First-principles data

Q: What does rev-vdW-DF2 give for HCHO* → HCO* + H* on the Si-terminated NbSi2(10-12) surface (remark: the surface itself rearranges)?
A: The stretched C-H bond length in the TS geometry (bond breaking) is 1.67 angstrom, the TS imaginary mode frequency with a frozen slab (absolute value) is 944 cm⁻¹, the total net Bader charge of the adsorbed species in the TS geometry is -1.43 e and the zero-point energy contribution to the forward activation barrier is -0.17 eV.

Q: What does LDA give for wurtzite GaN with 16.7% Zn and 16.7% Ti on the cation sublattice ((0001) growth plane, 0% biaxial strain, disorder represented by a single quasi-random Ga32Zn8Ti8N48 supercell) (remark: not checked against measurements)?
A: The electromechanical coupling factor kt² is 2.7 %.

Task: estimate the ωB97M-V//ωB97X-D3(BJ) result for gaseous pyridazine.
Answer: vertical ionization energy 9.21 eV and adiabatic IP 8.61 eV

Task: estimate the r²SCAN ΔSCF result for Si_C-C_i in 4H-SiC (4H polytype, charge 0, on the C site with 4 Si at 1.89 Å, atom: Si with 1 C at 1.86 Å and 4 Si at 2.15 to 2.30 Å, part of the defect) (remark: such values missed their lab check; the frozen core may make Si's shifts 10 to 20% too large).
Answer: Si 2p binding energy minus its site-averaged value in the defect-free lattice -2.07 eV, Si 2p initial-state CLS vs. site-averaged Si in the defect-free host -1.78 eV and final-state contribution to the Si 2p core-level shift relative to the average over Si sites in the perfect crystal -0.29 eV

Q: What does r2SCAN give for an O atom (bonded to 2 In and 1 Ga; 3.00 Å from the defect) at an O vacancy (charge +2; the missing O was bonded to 3 In and 1 Ga; nearest metals In at 2.1 Å, Ga at 2.1 Å, In at 2.4 Å, In at 2.7 Å and Ga at 3.1 Å) in amorphous InGaO_x (In/Ga = 2/1) (remark: such values missed their lab check; a learned potential made the glass)?
A: The C_Q (e²qQ/h) of ¹⁷O is 4.75 MHz and the EFG tensor asymmetry is 0.33.

Task: estimate the r2SCAN result for an O atom (bonded to 1 In, 1 Ga and 2 Zn; 3.31 Å from the defect) at interstitial H (charge -1; as H on metal; nearest metals In at 1.7 Å, Ga at 2.6 Å, Zn at 2.7 Å, Ga at 2.8 Å and Zn at 3.1 Å) in amorphous In-Ga-Zn-O (In:Ga:Zn = 2:1:3) (remark: such values missed their lab check; a learned potential made the glass; usually not the lowest form at this charge; includes a lasting rearrangement of the glass).
Answer: C_Q (e²qQ/h) of ¹⁷O -1.02 MHz and EFG tensor asymmetry 0.57

Task: estimate the RPBE ΔSCF on r²SCAN+rVV10 geometries result for a surface Ti atom (bonded to H and 8 Si, and to C and Ga of the adsorbate; 0.1 Å above the adsorbate-free surface's top heavy atom) beside intact adsorbed GaEt3 on clean C54-TiSi2(001) (coverage 0.64 × 10¹⁴ cm⁻²) (remark: its lab check passed, but had no case like this; the thin slab distorts; the surface is metastable, as it has a lower form; at best metastable, as a reacted form is lower).
Answer: Ti 2p3/2 binding energy shift relative to the substrate peak 0.66 eV

Q: What does PBEsol at r²SCAN's lattice give for C_O-H_i in bixbyite In2O3 (#206) (C1 geometry, q = +1)?
A: The d(H–C) at the defect is 1.123 angstrom.